compound & symmetry & case & functional & remark & result \\
\hline
SrLaRu$_{2}$Ge$_{2}$ & P4mm, No. 99 & - & optB88-vdW & - & near-Fermi-level density of states (DOS, window half-width ≈ 0.4 eV) 0.643 states/eV per atom \\
ZrFe3Ge2 & P63/mmc & Ru substituting for Fe (14-fold site), 1 in 18 & GGA-PBEsol & - & near-Fermi-level density of states (DOS, window half-width ≈ 0.4 eV) 0.681 states/eV per atom; spin polarization around the Fermi energy -12.28 %; cell spin magnetic moment 24.64 Bohr magnetons; largest on-site spin moment 2.594 Bohr magnetons \\
K$_{2}$CuPbN$_{6}$O$_{12}$ & Fmmm, No. 69 & - & GGA-PBEsol & doubtful & near-Fermi-level density of states (DOS, window half-width ≈ 0.4 eV) 0.169 states/eV per atom \\
Ti$_{10}$Ga$_{3}$As$_{3}$ & P$\bar{6}$2m, No. 189 & - & r2SCAN-L & - & near-Fermi-level density of states (DOS, window half-width ≈ 0.4 eV) 0.760 states/eV per atom \\
CrIr2Rh & I-4m2 & neutral Rh vacancy, 32-atom cell & r²SCAN & - & near-Fermi-level density of states (DOS, window half-width ≈ 0.4 eV) 0.963 states/eV per atom; spin polarization around the Fermi energy 11.83 %; cell spin magnetic moment 17.37 Bohr magnetons; largest on-site spin moment 2.660 Bohr magnetons \\
Ti$_{4}$BN$_{2}$ & Cmcm, No. 63 & substitutional As on the N site, substituted fraction x = 1/12 & vdW-DF-cx & - & near-Fermi-level density of states (DOS, window half-width ≈ 0.4 eV) 0.501 states/eV per atom \\
Ca$_{2}$IrO$_{4}$ & Cmmm, No. 65 & neutral Ca interstitial, supercell of 28 atoms & r²SCAN & - & near-Fermi-level density of states (DOS, window half-width ≈ 0.4 eV) 0.379 states/eV per atom \\
Ga$_{2}$SnBi$_{2}$ & I4/mmm, No. 139 & - & GGA-PBEsol & - & near-Fermi-level density of states (DOS, window half-width ≈ 0.4 eV) 0.531 states/eV per atom \\
Sr$_{2}$IrZn$_{7}$ & P$\bar{4}$m2, No. 115 & - & SG4 & - & near-Fermi-level density of states (DOS, window half-width ≈ 0.4 eV) 0.472 states/eV per atom \\
SrAg6Sn2 & P4/mmm & neutral Sn vacancy, 36-atom cell & GGA-PBEsol & - & near-Fermi-level density of states (DOS, window half-width ≈ 0.4 eV) 0.352 states/eV per atom \\
Sn$_{3}$SbBi$_{3}$ & P$\bar{1}$, No. 2 & neutral Bi vacancy (next to 2 Bi, 1 Sb and 3 Sn), supercell of 28 atoms & GGA-PBEsol & - & near-Fermi-level density of states (DOS, window half-width ≈ 0.4 eV) 0.568 states/eV per atom \\
L12 FePt$_{3}$ & - & substitutional Rh on the Pt site, substituted fraction x = 1/24 & r²SCAN & not the ground state & near-Fermi-level density of states (DOS, window half-width ≈ 0.4 eV) 0.755 states/eV per atom; spin polarization around the Fermi energy -24.00 %; cell spin magnetic moment 38.62 Bohr magnetons; largest on-site spin moment 3.576 Bohr magnetons \\
Sr2Ir2InSi & P4mm & - & r²SCAN & - & near-Fermi-level density of states (DOS, window half-width ≈ 0.4 eV) 0.439 states/eV per atom \\
MoNi$_{2}$Si$_{3}$ & Pmc2$_{1}$, No. 26 & - & AM05 & - & near-Fermi-level density of states (DOS, window half-width ≈ 0.4 eV) 0.266 states/eV per atom \\
Cu$_{3}$BiTe$_{4}$ & Fmm2, No. 42 & - & r²SCAN & - & near-Fermi-level density of states (DOS, window half-width ≈ 0.4 eV) 0.527 states/eV per atom \\
Sc$_{2}$ZrAl$_{6}$ & P6/mmm, No. 191 & substitutional Ti on the Zr site, substituted fraction x = 1/6 & GGA-PBEsol & - & near-Fermi-level density of states (DOS, window half-width ≈ 0.4 eV) 0.397 states/eV per atom \\
Ru$_{2}$Ni$_{5}$Ge$_{2}$Si$_{2}$ & P3m1, No. 156 & - & MS-PBEl & - & near-Fermi-level density of states (DOS, window half-width ≈ 0.4 eV) 0.564 states/eV per atom \\
Mg$_{4}$PtSi$_{2}$ & R$\bar{3}$m, No. 166 & - & GGA-PBEsol & - & near-Fermi-level density of states (DOS, window half-width ≈ 0.4 eV) 0.348 states/eV per atom \\
Mg$_{2}$Pd$_{3}$Pb & C2/m, No. 12 & - & SG4 & - & near-Fermi-level density of states (DOS, window half-width ≈ 0.4 eV) 0.380 states/eV per atom \\
TiMoN$_{2}$ & P6$_{3}$/mmc, No. 194 & neutral antisite Ti on the Mo sublattice, supercell of 32 atoms & r²SCAN & - & near-Fermi-level density of states (DOS, window half-width ≈ 0.4 eV) 0.426 states/eV per atom \\
WTiMo2S8 & P3m1 & neutral S vacancy (site 7 of 8), 36-atom cell & r2SCAN+D3(BJ) & - & near-Fermi-level density of states (DOS, window half-width ≈ 0.4 eV) 0.187 states/eV per atom \\
Ta2Pd & P4/nmm & - & mBEEF & - & near-Fermi-level density of states (DOS, window half-width ≈ 0.4 eV) 0.767 states/eV per atom \\
TiGaF6 & R-3 & neutral Ga vacancy, 32-atom cell & GGA-PBEsol & - & near-Fermi-level density of states (DOS, window half-width ≈ 0.4 eV) 0.348 states/eV per atom; spin polarization around the Fermi energy 45.69 %; cell spin magnetic moment 0.999 Bohr magnetons; largest on-site spin moment 0.585 Bohr magnetons \\
BaIn$_{4}$Ga$_{3}$ & P4/mmm, No. 123 & neutral Ga vacancy (8-fold site), supercell of 32 atoms & GGA-PBEsol & - & near-Fermi-level density of states (DOS, window half-width ≈ 0.4 eV) 0.333 states/eV per atom \\